First-principles data

IrCo₂CuGa₄ (R3̄m)
functional: PBEsol+DMFT
largest lasting magnetic moment of any d shell in the paramagnetic regime: 0.276 Bohr magnetons
largest instantaneous d-shell magnetic moment: 1.391 Bohr magnetons
mass enhancement m*/m: 1.391